Task: estimate the HSE06-D3//r2SCAN+rVV10 result for hexafluoroacetylacetone (enol) adsorbed on bare α-quartz SiO2(0001), closed by siloxane bridges (coverage 0.70 per nm², intact) (remark: not checked against measurements).
Answer: E_slab+ads − E_slab − E_ads,free -0.51 eV